When Cs₂LiCuF₆ [P-3m1] is calculated with r2SCAN shifted to the HSE06 gap, the refractive index extrapolated to infinite wavelength is 1.57, the high-frequency relative permittivity is 2.45, the optical constant n at 589 nm is 1.59, the birefringence in the long-wavelength limit is 0.027, the birefringence Δn at 589 nm is 0.033 and the Vd is 29.

We ran r2SCAN + SOC on MgMnGe [Pnma] and found that its MCA constant is 0.13 MJ/m³ and its magnetocrystalline anisotropy energy is 0.043 meV per magnetic atom.

We ran DFT-r2SCAN on aluminium niobate [P2/c] and found that its B0 is 219 GPa.

We ran r2SCAN+rVV10 on Cs₂Bi₂PaTe₆ [C2/m] and found that its average Bader charge of Cs is 0.78 e, its average Bader charge of Bi is 0.89 e, its average Bader charge of Pa is 1.92 e and its average Bader charge of Te is -0.88 e.

We ran DFT-r2SCAN on strontium nitride fluoride [R3m] and found that its n-type DOS effective mass is 0.36 m_e, its effective DOS Nc (T = 300 K) is 5.4e+18 cm⁻³, its ΔE to next CB is 2.26 eV, its effective hole mass is 5.9 m_e, its mh* (DOS) is 27 m_e and its 300 K effective density of valence-band states NV is 3.5e+21 cm⁻³.

When SrInI₃ [Cmcm] is calculated with r2SCAN+rVV10, the E(VB) − E(VB−1) is 0.10 eV.

We ran DFT-r2SCAN on Sc₂V₃Si₄ [P2₁/c] and found that its Sc 3d electron count per atom (filled states) is 2.1, its mean energy of the filled scandium 3d states measured from the Fermi level is -2.10 eV, its V 3d electron count per atom (filled states) is 4.1, its mean energy of the filled vanadium 3d states measured from the Fermi level is -1.71 eV, its Si 3p electron count per atom (filled states) is 3.1 and its mean energy of the filled silicon 3p states measured from the Fermi level is -3.27 eV.

When Ti₅Nb [Amm2] is calculated with DFT-r2SCAN, the net magnetic moment μ is 0.0 μ_B/atom.

When BaCaMg₂Ga₂ [P-3m1] is calculated with DFT-r2SCAN, the principal component of the electric field gradient at the barium site is -5.33 ×10²¹ V/m², the EFG asymmetry (Ba) is 0.00, the absolute value of the nuclear quadrupole coupling constant of barium is 30.4 MHz, the highest ν_NQR(Ba) is 15.2 MHz, the principal component of the electric field gradient at the calcium site is 0.61 ×10²¹ V/m² and the EFG asymmetry (Ca) is 0.00.

We ran DFT-r2SCAN on In₂Sn [I4/mmm] and found that its lightness (L*) is 95, its a* value is 0.00, its CIELAB yellow-blue coordinate b* is 0.00 and its CIELAB chroma is 1.

We ran DFT-r2SCAN on Ru₂TiAl [P4/mmm] and found that its reflectance at a wavelength of 450 nm is 56 %, its reflectance at a wavelength of 550 nm is 52 %, its reflectance at a wavelength of 633 nm is 46 % and its reflectance at a wavelength of 650 nm is 46 %.

When Mg2HfPd8 [C2/m] is calculated with DFT-r2SCAN, the width of the hyperbolic frequency range is 0.00 eV and the mean imaginary part of the interband dielectric function from 800 to 2500 nm is 39.

We ran DFT-r2SCAN on Ni12GeSb3 [P4/mmm] and found that its real dielectric function ε1(633 nm) is -11 and its dielectric loss factor ε″ at 633 nm wavelength is 21.

We ran r2SCAN+U shifted to the HSE06 gap on SrNi₂V₂O₈ [I4₁cd] and found that its refractive index extrapolated to infinite wavelength is 2.12, its high-frequency relative permittivity is 4.48, its optical constant n at 589 nm is 2.19, its birefringence in the long-wavelength limit is 0.034, its birefringence Δn at 589 nm is 0.037 and its Vd is 23.

We ran DFT-r2SCAN on Sc₅Pt₆Al [Immm] and found that its calculated Eg is 0.0 eV.

We ran r2SCAN+rVV10 on Bi₂Sb₂Te₃ [R-3m] and found that its average volume of bismuth atoms by Bader partitioning is 35.3 Å3, its average volume of antimony atoms by Bader partitioning is 26.5 Å3 and its average volume of tellurium atoms by Bader partitioning is 36.7 Å3.